| Crystal | Space group | System | Functional | Result |
|---|---|---|---|---|
| palladium silicide (Pd2Si) | Fm-3m | (001) in-plane biaxial strain of +1.5% | PET-OMat-S (machine-learned potential) | E_strain 3.448 meV/atom; mean in-plane stress (negative in compression) 2.548 GPa |
| CsHgIBr2 | P4/mmm | - | PET-OMAD-S (machine-learned potential) | Hill shear modulus 11.03 GPa; modulus of elasticity (Hill average) 28.88 GPa; elastic stiffness c11 41.88 GPa; elastic stiffness c12 17.83 GPa; elastic stiffness c13 14.52 GPa; elastic stiffness c33 50.06 GPa |
| alpha-Sn | Fd-3m | - | PBEsol+SOC | near-Fermi-level density of states (DOS, window half-width ≈ 0.2 eV) 0.070 states/eV per atom |
| zinc-blende SiGe | F-43m | - | PET-OMAD-S (machine-learned potential) | bulk modulus B_0 77 GPa |
| Sb2FeGaO6 | R3 | (0001) in-plane biaxial strain of -2% | PBE | maximum site-projected spin moment 4.108 Bohr magnetons |
| Bi4TeSe3 | R-3m | - | PET-MAD-S 1.6 (machine-learned potential) | elastic stiffness c11 80.01 GPa; elastic stiffness c12 60.65 GPa; elastic stiffness c13 47.41 GPa; elastic stiffness c33 40.69 GPa; elastic stiffness c44 24.86 GPa |
| FeCoPtNi | Pmmm | - | PBEsol | volume per atom 12.0 Å3/atom |
| hafnium titanium carbide (Hf2TiC3) | I4/mmm | - | PBEsol | ρ 10.56 g cm⁻³; nearest-neighbor distance averaged over all atoms 2.208 Å; cell length a 3.202 Å; c-axis lattice parameter 13.52 Å; average Ti-site bond length (6 nearest neighbors) 2.242 Å |
| hafnium tantalum carbide (HfTaC2) | P4/mmm | - | r2SCAN | Θ_D (elastic) 581.9 K |
| ZrSnSSe3 | - | two-dimensional (2D) nanosheet | PBEsol | nearest-neighbor distance averaged over all atoms 2.602 Å; height difference Δz between the highest and lowest atoms 3.146 Å; cell length a 3.692 Å; b-axis lattice constant 6.624 Å; average Zr-site bond length (6 nearest neighbors) 2.651 Å |
| Fe9PtPd2 intermetallic | P4/mmm | (001) in-plane biaxial strain of -1% | PBEsol | volume per atom 12.5 Å3/atom |
| indium gallium oxide (InGaO2) | P4mm | - | optB86b-vdW+U | volume per atom 15.9 Å3/atom |
| Cd3Cu4O7 | Imm2 | - | r2SCAN | magnetization M 0.05 μB per atom |
| InGaZnO4 | R3m | -1% biaxial strain in the (0001) plane | PBE | volume per atom 12.0 Å3/atom |
| Li2AuAgSn2 intermetallic | P-6m2 | - | PET-OMAD-S (machine-learned potential) | min. optical phonon freq. at Γ (imag. as negative) 20.65 cm⁻¹ |
| CdCoCl4 | C2/m | +1.2% biaxial strain in the (100) plane | rev-vdW-DF2 | volume per atom 22.8 Å3/atom |